Hf₂Mo₄CN₅ (C2, no. 5), neutral C antisite on the N site (site 2 of 3), 36-atom supercell by GGA-PBEsol -> mean density of states in a window of roughly ±0.4 eV centred on EF 0.334 states/eV per atom
Rb2Cu2TiS4 (P42/mcm), Sb substituting for Ti, 1 in 4 by r²SCAN+rVV10 -> substitutional energy 6.05 eV
Ba₂Au₅Ga (I4mm, no. 107), (100) slab, film 16.3 angstroms in thickness by HSE12 (remark: doubtful: it includes the strain energy of another functional's geometry) -> γ_surf 0.59 J/m²
CaIn₃Bi₂ (C2/c, no. 15), (100) slab, film 10.6 angstroms in thickness by WC (remark: doubtful: it includes the strain energy of another functional's geometry) -> γ_surf 0.55 J/m²
TiNi₂CuAl₂ (Amm2, no. 38), neutral Cu antisite on the Ti site, pure-element reservoirs, 24-atom supercell by r2SCAN meta-GGA -> ΔEf 0.23 eV
MnIr₃Al₂ (P4/mmm, no. 123), neutral vacant Mn site, 24-atom supercell by DFT-LDA -> mean density of states in a window of roughly ±0.4 eV centred on EF 0.458 states/eV per atom, DOS spin polarization near EF 19.81 %, total magnetic moment per cell 3.272 μB, maximum spin magnetic moment on a single atom 3.307 μB
TiV2Mo (Fm-3m), (110) surface, 4.3 Å film by GGA-PBEsol -> γ_surf 2.45 J/m²
RbZnP (P6̄m2, no. 187) by HLE16 -> calculated width of the largest electronic gap close to EF 1.879 eV, calculated energy gap between occupied and unoccupied states 1.879 eV
Sr2NiMoO6 (Fm-3m) by GGA-PBEsol -> magnetic moment per atom 0.20 μB/atom
Ga2SSeTe (Cc) by MACE-MPA-0+D3(BJ) (machine-learned potential) (remark: without LO-TO splitting) -> highest phonon wavenumber at q = 0 (without LO–TO splitting) 368 cm⁻¹
AcZn₂PN₄ (I4̄2m, no. 121), C atom occupying a N lattice site, on 1 of 16 sublattice sites by GGA-PBEsol -> calculated width of the largest electronic gap close to EF 1.179 eV, calculated energy gap between occupied and unoccupied states 0.000 eV
BeHgZn₂S₄ (R3m, no. 160), Cu atom occupying a Zn lattice site (site 2 of 2), on 1 of 8 sublattice sites by GGA-PBEsol (remark: doubtful: the moment doesn't fit the electron count, so bands are partly filled on this k-mesh) -> total magnetic moment per cell 0.557 μB, maximum spin magnetic moment on a single atom 0.122 μB